According to TPSS, orthorhombic CGe3Si4 in Amm2, No. 38 has a density of states within about 0.4 eV of the Fermi energy of 0.140 states/eV per atom. According to vdW-DF-cx, the orthorhombic ordered Ge0.5Si0.5O2(110) surface in C2221, No. 20 (15.0 Å film) has an ionization energy of 8.20 eV. At the DFT-PBEsol level, monoclinic ordered Mg0.25Zn0.5Cd0.25O in Pm, No. 6 shows a formation energy per atom of -1.63 eV atom⁻¹. According to DFT-PBE, monoclinic F7HMg2Zn2 in Cm, No. 8 (remark: doubtful) has a harmonic average of the effective mass of holes over crystal directions of 2.977 m₀. At the PBE+D3 level, Na3Li3Sb2 in P3m1 (remark: doubtful: it includes the strain energy of another functional's geometry) shows a formation energy per atom of -0.49 eV atom⁻¹. According to HSE06@PBE, orthorhombic ordered W0.5Mo0.5O3 in Pmn21, No. 31 has a theoretical VBM–CBM gap of 2.84 eV. At the DFT-PBEsol level, a neutral Sc vacancy (VSc) in rhombohedral GaMgO4Sc in R3m, No. 160 (28-atom cell) shows a theoretical maximum gap around the Fermi energy of 2.659 eV and a theoretical HOMO-LUMO energy gap ΔE_HL of 0.000 eV. According to WC, the trigonal AgAsBiI(11-20) surface in P3m1, No. 156 (8.5 Å film) has a theoretical VBM–CBM gap of 0.61 eV. According to DFT-PBEsol, the (11-20) surface of CuPt-ordered InGaP2 in R3m (4.0 Å film) has a mean NN distance of 2.343 Å, a slab thickness between the outermost nuclei of 2.654 Å and a closest atom–atom distance of 2.285 Å. According to PET-OMat-S (machine-learned potential), monoclinic N7Sc4Y3 in C2/m, No. 12 has an incompressibility of 171 GPa. At the r2SCAN+rVV10 level, Pd4ZrSi in P-6 (remark: doubtful: it includes the strain energy of another functional's geometry) shows a formation energy per atom of -0.64 eV atom⁻¹. According to DFT-PBEsol, the tetragonal ordered Zr0.5Ti0.5S(110) surface in P4mm, No. 99 (9.8 Å film) has a surface formation energy of 0.65 J/m^2.